Within transition-state theory on PBEsol with r2SCAN+rVV10's prefactor, a lone Co adatom on the In-alloyed Cu(100) surface, with In in 25% of top-layer sites (remark: not checked against measurements; the adatom is metastable, as it's lower once it enters or rearranges the surface; the added element's arrangement is assumed) is found to have a k_hop per path along the easiest direction (T = 25 °C) of 27 s⁻¹, a k_hop per path along the easiest direction (T = 100 °C) of 4900 s⁻¹, a k_hop per path along the easiest direction (T = 250 °C) of 1.9e+06 s⁻¹ and a k_hop per path along the easiest direction (T = 400 °C) of 5.1e+07 s⁻¹. Within transition-state theory on RPBE with r2SCAN+rVV10's prefactor, an isolated Mo adatom on TiN(111) with O adsorbed at full coverage on the would-be N sites of the next layer (remark: the same calculation in r2SCAN+rVV10 missed its lab check on barriers; an idealized termination) is found to have a k_hop per path along the easiest direction (T = 25 °C) of 3.1e-05 s⁻¹, a k_hop per path along the easiest direction (T = 100 °C) of 0.11 s⁻¹, a k_hop per path along the easiest direction (T = 250 °C) of 1200 s⁻¹ and a k_hop per path along the easiest direction (T = 400 °C) of 200000 s⁻¹. Within transition-state theory on PBEsol with r2SCAN+rVV10's prefactor, the Mo adatom on pseudomorphic 2 ML Pd/Ru(0001) (remark: not checked against measurements; functionals disagree on its spin; the added element's arrangement is assumed; only a scale, as the barrier is under 3 kT) is found to have a k_hop per path along the easiest direction (T = 25 °C) of 2.3e+11 s⁻¹, a k_hop per path along the easiest direction (T = 100 °C) of 3.6e+11 s⁻¹, a k_hop per path along the easiest direction (T = 250 °C) of 6.1e+11 s⁻¹ and a k_hop per path along the easiest direction (T = 400 °C) of 8.1e+11 s⁻¹. a single Cu adatom on two layers of pseudomorphic Ta on Mo(110) was studied in transition-state theory on RPBE with r2SCAN+rVV10's prefactor (remark: not checked against measurements; the added element's arrangement is assumed), where its k_hop per path along the easiest direction (T = 25 °C) equals 6e+07 s⁻¹, its k_hop per path along the easiest direction (T = 100 °C) equals 4.5e+08 s⁻¹, its k_hop per path along the easiest direction (T = 250 °C) equals 4.4e+09 s⁻¹ and its k_hop per path along the easiest direction (T = 400 °C) equals 1.6e+10 s⁻¹.